## gas-phase abstraction Pt(MeCp)(CH3)3 + OH → Pt(cyclo[C(CH2)CHCHCHCH])(CH3)3 + H2O
r2SCAN-D4//ωB97X-D3(BJ) results
remark: the same calculation in ωB97M-V missed its lab check on transition metals' reaction enthalpies
ΔH of reaction at 298 K: -117.6 kJ mol⁻¹